Calculated properties

LuAlH$_{6}$ (space group R$\bar{3}$m) / rev-vdW-DF2 / CBM effective mass 0.28 mₑ
BiNS$_{2}$F$_{6}$ (space group Cmmm), +2.25% shear strain between [100] and [010] / PBEsol+D3 (remark: doubtful) / CBM effective mass 1.30 mₑ
Pb$_{4}$SnSTe$_{4}$ (space group R$\bar{3}$m) / DFT (PBEsol) (remark: doubtful: the gap is so narrow that the bands may be inverted) / CBM effective mass 0.12 mₑ
Hf3PtS8 (space group P-3m1) / rev-vdW-DF2 / CBM effective mass 0.56 mₑ
Ge2SnSiO8 (space group Pmmm) / DFT (PBEsol) / CBM effective mass 0.24 mₑ
stannite-type CuMn$_{2}$InSe$_{4}$, +1% uniaxial strain along [110] / hybrid DFT (HSE06) / CBM effective mass 0.20 mₑ
BeAl$_{2}$SiN$_{4}$ (space group I$\bar{4}$2m) / DFT (LDA) / CBM effective mass 0.37 mₑ
GaNbO$_{4}$ (gallium niobate) (space group C2/m), +1.5% uniaxial strain along [100], other dimensions held / DFT (PBEsol) / CBM effective mass 1.85 mₑ
KSbF$_{6}$ (potassium hexafluoroantimonate(V)) (space group R$\bar{3}$) / HISS / CBM effective mass 0.76 mₑ
YAlCO (space group P6$_{3}$mc) / DFT (PBEsol) / CBM effective mass 0.47 mₑ
TiGeO$_{4}$ (space group I4$_{1}$/amd), on the lattice of ZrGeO4 / SCAN+rVV10 / CBM effective mass 2.75 mₑ
wurtzite zinc telluride, +1% uniaxial strain along [11-20] / rMGGAC / CBM effective mass 0.23 mₑ; vs experiment: unstrained ZnTe (cubic (Td), F-43m): electron mass 0.12 m_e (single crystal)
BeZnSe2 (space group Cm), +1.6% uniaxial strain along [010] / DFT (PBEsol) / CBM effective mass 0.17 mₑ
Sr$_{2}$AgAuO$_{4}$ (space group C2/m) / DFT (LDA) (remark: doubtful) / CBM effective mass 1.10 mₑ
Cu$_{2}$CdSiSe$_{4}$ (space group I$\bar{4}$2m) / PBEsol+D3(BJ) (remark: doubtful: the gap is so narrow that the bands may be inverted) / CBM effective mass 0.05 mₑ
CsLaO$_{2}$ (space group R$\bar{3}$m) / DFT (PBEsol) / CBM effective mass 0.53 mₑ